First-principles data

Within r2SCAN meta-GGA, PdNa₂O₃ [C2/m] is found to have an average electron effective mass of 1.40 m₀.